Calculated properties

r²SCAN+rVV10 and r²SCAN gives Sr2GeS4 (Ama2, #40) (remark: signs depend on the cell's orientation) a piezoelectric stress coefficient (e15) of -0.60 C/m², a piezoelectric stress coefficient (e24) of 0.17 C/m², a piezoelectric stress coefficient (e31) of -0.40 C/m², a piezoelectric stress coefficient (e32) of 0.02 C/m² and a piezoelectric stress coefficient (e33) of 0.40 C/m².

DFT-r2SCAN predicts that Cd3BeS4 (P-43m, #215) (remark: signs depend on the cell's orientation) has a piezoelectric stress coefficient (e14) of 0.22 C/m².

DFT-r2SCAN gives NaCaBe2(BO3)2F (Cc, #9) (remark: signs depend on the cell's orientation) a piezoelectric stress coefficient (e31) of 0.14 C/m², a piezoelectric stress coefficient (e32) of -0.10 C/m², a piezoelectric stress coefficient (e33) of 0.03 C/m² and a piezoelectric stress coefficient (e35) of 0.22 C/m².

r²SCAN+U and HSE06 predicts that TaNbV2O6 (R3) (remark: signs depend on the cell's orientation) has a piezoelectric stress coefficient (e11) of 0.03 C/m², a piezoelectric stress coefficient (e14) of 0.22 C/m², a piezoelectric stress coefficient (e15) of 0.55 C/m², a piezoelectric stress coefficient (e22) of 0.10 C/m², a piezoelectric stress coefficient (e31) of 0.25 C/m² and a piezoelectric stress coefficient (e33) of 0.25 C/m².

DFT-r2SCAN gives FeSi4As4 (P1, #1) (remark: signs depend on the cell's orientation) a piezoelectric stress coefficient (e31) of 0.01 C/m², a piezoelectric stress coefficient (e32) of 0.01 C/m², a piezoelectric stress coefficient (e33) of 0.08 C/m², a piezoelectric stress coefficient (e34) of 0.10 C/m², a piezoelectric stress coefficient (e35) of -0.14 C/m² and a piezoelectric stress coefficient (e36) of 0.04 C/m².

DFT-r2SCAN predicts that Cu2SiSe3 (Cc, #9) (remark: signs depend on the cell's orientation) has a piezoelectric stress coefficient (e11) of 0.05 C/m², a piezoelectric stress coefficient (e12) of 0.01 C/m², a piezoelectric stress coefficient (e13) of -0.06 C/m², a piezoelectric stress coefficient (e15) of -0.01 C/m², a piezoelectric stress coefficient (e24) of 0.02 C/m² and a piezoelectric stress coefficient (e26) of -0.01 C/m².

DFT-r2SCAN predicts that CdSiN2 (I-42d, #122) (remark: signs depend on the cell's orientation) has a piezoelectric stress coefficient (e14) of 0.60 C/m² and a piezoelectric stress coefficient (e36) of 0.50 C/m².

DFT-r2SCAN predicts that LaYCu2O2Se2 (P4mm, #99) (remark: signs depend on the cell's orientation) has a piezoelectric stress coefficient (e15) of -0.62 C/m², a piezoelectric stress coefficient (e31) of -0.30 C/m² and a piezoelectric stress coefficient (e33) of 0.03 C/m².

DFT-r2SCAN gives CaCu2SiS4 (I-42m, #121) (remark: signs depend on the cell's orientation) a piezoelectric stress coefficient (e14) of -0.32 C/m² and a piezoelectric stress coefficient (e36) of -1.20 C/m².

In experiments on PbTiO3 (P4mm), the piezoelectric coefficient e15 is 3.92 C/m² (tetragonal, single crystal, Brillouin scattering), the piezoelectric coefficient e31 is 2.1 C/m² (tetragonal) and the piezoelectric coefficient e33 is 3.35 C/m² (tetragonal, single crystal, Brillouin scattering). DFT-r2SCAN predicts that tetragonal perovskite PbTiO3 (remark: signs depend on the cell's orientation) has a piezoelectric stress coefficient (e15) of 3.12 C/m², a piezoelectric stress coefficient (e31) of 1.54 C/m² and a piezoelectric stress coefficient (e33) of 2.61 C/m².

r²SCAN+rVV10 and r²SCAN gives C4H7KO6 (Cc, #9) (remark: signs depend on the cell's orientation) a piezoelectric stress coefficient (e11) of -0.20 C/m², a piezoelectric stress coefficient (e12) of -0.14 C/m², a piezoelectric stress coefficient (e13) of -0.34 C/m², a piezoelectric stress coefficient (e15) of 0.19 C/m², a piezoelectric stress coefficient (e24) of 0.10 C/m² and a piezoelectric stress coefficient (e26) of 0.04 C/m².

r²SCAN+rVV10 and r²SCAN gives Ga2Te5 (Cc, #9) (remark: signs depend on the cell's orientation) a piezoelectric stress coefficient (e31) of -0.03 C/m², a piezoelectric stress coefficient (e32) of -0.02 C/m², a piezoelectric stress coefficient (e33) of -0.14 C/m² and a piezoelectric stress coefficient (e35) of 0.00 C/m².

r²SCAN+rVV10 and r²SCAN predicts that BaAgSb (P-6m2, #187) (remark: signs depend on the cell's orientation) has a piezoelectric stress coefficient (e22) of 0.01 C/m².

r²SCAN+rVV10 and r²SCAN gives AlAsS4 (I222) (remark: signs depend on the cell's orientation) a piezoelectric stress coefficient (e14) of -0.02 C/m², a piezoelectric stress coefficient (e25) of -0.06 C/m² and a piezoelectric stress coefficient (e36) of -0.04 C/m².

r²SCAN+rVV10 and r²SCAN gives Mg3Te2Se (Cc, #9) (remark: signs depend on the cell's orientation) a piezoelectric stress coefficient (e31) of 0.10 C/m², a piezoelectric stress coefficient (e32) of 0.10 C/m², a piezoelectric stress coefficient (e33) of -0.21 C/m² and a piezoelectric stress coefficient (e35) of 0.00 C/m².

r²SCAN+rVV10 and r²SCAN predicts that Hg3Se2Cl2 (I2_13, #199) (remark: signs depend on the cell's orientation) has a piezoelectric stress coefficient (e14) of -0.22 C/m².